DFT results

| Compound | Theory | Remark | Result |
|---|---|---|---|
| orthorhombic Sr₂Ta₂O₇ (010)/orthorhombic SrHfO₃ (001) interface | r²SCAN+rVV10 | - | work of separation 1.19 J/m²; shortest distance across 2.37 Å; interface dipole -0.01 eV |
| tetragonal Ga₂AsP (001) [zincblende (100)]/cubic BeSe (100) stack | r²SCAN+rVV10 with HSE06 band edges | - | valence offset (film less substrate) 0.34 eV; conduction offset (film less substrate) -1.24 eV |
| crystalline Ta₃Ag/amorphous ZrO₂ | r2SCAN meta-GGA | a learned potential made the glass; this method failed its lab check | effective work function 3.613 eV |
| I4/mmm NbGa3(112) on P4/mmm Ca3BN3(110) | r²SCAN+rVV10 with HSE06 band edges | this method failed a lab check: a barrier's change between two metals on one substrate | electron barrier 0.32 eV; hole barrier 0.97 eV |
| I-43d Bi4Ge3O12(100) on I-42d SiO2(001) | r²SCAN+rVV10 | - | shortest distance across 1.60 Å |
| TiSi/Si interface with TiSi(111) ∥ Si(001) | HSE06 hybrid DFT | an idealized interface; the same calculation in r2SCAN failed its lab check | electron barrier 0.52 eV; hole barrier 0.63 eV |
| wolframite InNbO₄ (111̄) contacted by tetragonal CuMnAs (100) | r²SCAN+rVV10 with HSE06 band edges | this method failed a lab check: a barrier's change between two metals on one substrate | electron barrier 0.69 eV; hole barrier 4.18 eV |
| F-43m InP(110) on I-42d CuAlTe2(110) | r²SCAN+rVV10 with dielectric-dependent hybrid r²SCAN band edges | this method missed its lab check | conduction offset (film less substrate) -1.19 eV |
| fcc Al (111)/monoclinic SrBi₂O₄ (100) interface | r²SCAN+rVV10 | this method failed a lab check: work of separation | work of separation 0.50 J/m² |
| Pn-3m Ag2O(110) on R3m BaTiO3(11-20) | r²SCAN+rVV10 with HSE06 band edges | - | valence offset (film less substrate) 1.59 eV; conduction offset (film less substrate) -1.05 eV |
| amorphous Al₀.₉Ti₀.₁O₁.₅₅ in contact with single-layer WS₂ | dielectric-dependent PBE0 | a learned potential made the glass; this method failed its lab check | theoretical insulator gap 6.972 eV |
| PtAl₂ on a BP (110) substrate | r2SCAN meta-GGA | - | interface energy 1.87 J/m² |
| CrB on diamond(001) | r²SCAN with HSE06 band edges | this method failed its lab check | electron barrier 4.37 eV; hole barrier 0.93 eV |
| tetragonal W₅Si₃ (100)/TiSi₂ (010) [Cmcm] interface | r²SCAN+rVV10 | - | work of separation 3.49 J/m²; shortest distance across 2.45 Å; contact potential 0.47 eV |
| Ge/Al0.4375Ga0.5625As on Ge(110) | HSE06+SOC | - | hole barrier from the first layer into the second 0.877 eV; theoretical first layer's gap 0.716 eV; theoretical second layer's gap 1.923 eV |
| tetragonal CuAlSe₂ (110)/tetragonal CuInS₂ (110) interface, coincidence cell 2 | r²SCAN+rVV10 | - | work of separation 1.31 J/m²; shortest distance across 2.24 Å; interface dipole 0.16 eV |
| orthorhombic ZrPtGe (100)/tetragonal SrWO₄ (001) interface | r²SCAN+rVV10 | - | shortest distance across 2.04 Å; interface dipole 0.55 eV |
| Pm-3m TiRu(100) on Fm-3m RbBr(100) | r²SCAN+rVV10 | this method failed a lab check: work of separation | work of separation 0.66 J/m² |
| orthorhombic FeAl₃Si₂ (001)/body-centered tetragonal In (110) interface | r²SCAN+rVV10 | - | work of separation 1.78 J/m²; shortest distance across 2.67 Å; contact potential 0.60 eV |
| tetragonal SrWO₄ (101)/cubic HfO₂ (110) interface | r²SCAN+rVV10 | - | work of separation 1.20 J/m²; shortest distance across 2.16 Å; interface dipole -1.08 eV |
| Li (110)/YB-terminated YB₂ (112̄1) (aluminium diboride type) stack | r²SCAN+rVV10 | - | work of separation 1.89 J/m²; work of adhesion (at most twice the metal's surface energy) 1.10 J/m²; contact angle 0 degrees; spacing 1.46 Å |
| Tl (0001)/MgGa₂O₄ (001) (spinel type) stack | r²SCAN+rVV10 | this method failed a lab check: a work of adhesion's change between two substrates | work of separation 0.51 J/m²; work of adhesion (at most twice the metal's surface energy) 0.51 J/m²; contact angle 85 degrees |
| PtS2 on PtSe2 | r²SCAN+rVV10 | - | binding energy 14.87 meV/Å²; spacing 3.365 Å; interface dipole 0.059 eV |
| cubic CdTe (100)/cubic MgSe₂ (100) interface | r²SCAN+rVV10 | - | work of separation 0.57 J/m²; shortest distance across 2.77 Å; interface dipole -0.33 eV |